DFT results

[harmonic transition-state theory on r2SCAN+rVV10//rev-vdW-DF2] CH3CH2I* → CH3CHI* + H* on Cu(111) (remark: the same calculation in rev-vdW-DF2 missed its lab check on barriers): log10(k_1/s⁻¹), forward step, T = 200 °C = -0.8, log10(k_1/s⁻¹), forward step, T = 300 °C = 1.5, log10(k_1/s⁻¹), forward step, T = 400 °C = 3.2, log10 of the backward rate constant in site⁻¹ s⁻¹ at 300 °C and unit coverages = 5.3, log10 of the reactive sticking coefficient at 300 °C = -7.1
[LAK on r2SCAN geometries] InGaZnO4 in a low-density amorphous state at 5.53 g/cm³, In atom (bonded to 6 O at 2.08 to 2.37 Å), pristine structure from quench run 7 (remark: such values missed their lab check, which had only other elements; a learned potential made the glass): ¹¹⁵In nuclear quadrupole coupling constant (C_Q) = -279 MHz
[r2SCAN+rVV10] hydroxylated α-cristobalite SiO2(101) (single silanols, 4.9 OH/nm²), surface O atom (bonded to Si, and to Hf of the adsorbate; 0.3 Å below the adsorbate-free surface's top heavy atom) beside the adsorbed product of the step O-HfCl3* + O → O-HfOCl2* + Cl (earlier: HfCl4 binds at O-H and loses Cl as HCl), surface coverage 0.61 nm⁻² (remark: the product may have lower forms): O-Si bond distance = 1.62 angstrom, bond length between surface O and adsorbate Hf = 1.92 angstrom
[transition-state theory on RPBE//r2SCAN+rVV10] Cl-terminated Si(001)-(2×1) under +1.5% in-plane strain, reaction GeH4(g) + Cl* → H* + GeH3Cl(g) (exchange with a surface group; the two bonds swap partners) at a surface Si atom, 2.44 nm² surface cell (remark: not checked against measurements): log10 of the reaction rate per free site in s⁻¹ from the gas at 1 Torr and 400 °C = -13.4, log10 of the reaction rate per free site in s⁻¹ from the gas at 1 Torr and 600 °C = -9.6, log10 of the reaction rate per free site in s⁻¹ from the gas at 1 Torr and 800 °C = -7.1, log10 of the reaction rate per free site in s⁻¹ from the gas at 1 Torr and 1000 °C = -5.4